dissociation of adsorbed SiCl3N(CH3)2 into adsorbed N(CH3)2 and SiCl3 on the Si-terminated NiSi2(111) surface | harmonic transition-state theory on rev-vdW-DF2 (remark: this method missed its lab check on barriers; only an estimate, as no saddle converged; further bonds break past the saddle) | log10 of the forward rate coefficient in s⁻¹ at 200 °C: 4.2 | log10 of the forward rate coefficient in s⁻¹ at 300 °C: 5.3 | log10 of the forward rate coefficient in s⁻¹ at 400 °C: 6.2 | log10 of the reverse rate constant in s⁻¹ at 300 °C, per site at unit coverages: -1.7 | log10 of the reactive sticking coefficient at 300 °C: -7.2
the reaction Ti(CH3)Br3* + H* → TiBr3* + CH4* on Al-terminated Al3Ti(110) | RPBE//rev-vdW-DF2 | activation energy relative to the separately adsorbed reactants: 0.73 eV
CO2/Al3Ta(110) (Al-terminated) | RPBE//rev-vdW-DF2 (remark: the same calculation in rev-vdW-DF2 missed its lab check) | adsorption energy (negative values indicate binding): -0.19 eV | E_form (ref. H2O(g), CH4(g), H2(g)): 1.83 eV
H-terminated Si(001)-(2×1) apart from the reaction site, with one subsurface Sb atom directly below the reaction site, reaction SiH2Cl2(g) → SiH2Cl* + Cl* (dissociative adsorption) at the two atoms of one dimer (bare Si and bare Si), 2.36 nm² cell | HSE06-D3(BJ)//r²SCAN+rVV10 (remark: not checked against measurements) | adsorption energy of the reactant before it reacts (negative values mean binding): -0.55 eV | E(product) − E(separated reactants): -1.57 eV